| Compound | Space group | Case | Theory | Remark | Result |
|---|---|---|---|---|---|
| AgCu5 | R32 | on the lattice of RhCu5 | r²SCAN+rVV10 | - | N(E) within ~0.2 eV of E_F 0.304 states/eV per atom |
| Mn2Ir5Rh5 | Pmmm | sheared by +1.5% between the [010] and [100] axes | PBEsol | - | mean nearest-neighbour distance 2.650 angstrom; shortest Mn–neighbor distance in the first coordination shell 2.650 angstrom; longest center-to-vertex distance in the Mn coordination polyhedron 2.695 angstrom |
| ZrWS3Se | Pm | - | r²SCAN+rVV10 | - | shortest W–neighbor distance in the first coordination shell 2.440 angstrom; longest center-to-vertex distance in the W coordination polyhedron 2.558 angstrom |
| SrRu2S6 | P-31m | - | r²SCAN | - | bulk modulus K 98 GPa |
| CdSnO3 | R-3c | (0001) plane strained biaxially by +2%, remaining dimensions unchanged | r²SCAN | - | mean nearest-neighbour distance 2.123 angstrom; shortest Sn–neighbor distance in the first coordination shell 2.096 angstrom; longest center-to-vertex distance in the Sn coordination polyhedron 2.096 angstrom |
| Ba2CuInO3S | P4/nmm | sheared by +4.5% between the [110] and [001] axes | PBEsol | - | median optical excitation energy 5.857 eV; shearing stress 1.995 GPa |
| WCo2Pt | I-4m2 | FM spin arrangement | RPA@PBEsol | doubtful: it includes the strain energy of another functional's geometry | heat of formation -0.07 eV per atom |
| Pt2Si3 | P63/mmc | external pressure of 12 GPa | M06-SX | - | calculated energy gap 0.00 eV |
| MgHgZn4Te6 | P3m1 | - | evGW@r²SCAN | - | calculated energy gap 1.71 eV |
| ScNi2Pt2Au | Imm2 | ε_biax = +1.6% in the (001) plane | r²SCAN | - | atomic volume 15.2 Å^3/atom |
| MgLi2SnS4 | I-42m | - | PET-OMAD-S (machine-learned potential) | - | elastic tensor component C44 20.47 GPa; Poisson's ratio from the Hill-averaged bulk and shear moduli 0.319; longitudinal sound velocity v_l (polycrystalline) 4.750 km/s; S-wave velocity of the polycrystalline material 2.450 km/s; elastic-constant Debye temperature T_D 292.7 K |
| C8H12P4 | P-1 | external pressure of 3 GPa | r²SCAN+D3(BJ) | doubtful | m_h* (harmonic average over directions) 1.124 m0 |